Computed values

When the etch reaction ZrF4(s) + 4 HNMe2(g) → Zr(NMe2)4(g) + 4 HF(g) of bulk ZrF4 [C2/c] is calculated with RPBE//r2SCAN+rVV10 (remark: only r2SCAN+rVV10 has a lab check's verdict), the net reaction energy per atom removed is 5.71 eV. We ran ωB97M-V//r2SCAN+rVV10 on the reaction Zr* + 4 F* + 4 Htfac(g) → Zr vacancy + Zr(tfac)4(g) + 4 HF(g) (tfac = trifluoroacetylacetonate) at a top Zr atom (originally bonded to 6 F; already out on the surface, 6.4 Å from its lattice site) on fluorinated monoclinic ZrO2(-111), with 18.0 F per nm² (in a rebuilt form of the surface, 1.33 nm² cell) (remark: r2SCAN+rVV10 missed its lab check on which materials etch; the surface has many rebuilt forms, and lower ones may exist; the surface is metastable, as it has a lower form) and found that its net reaction energy per atom removed is 1.92 eV.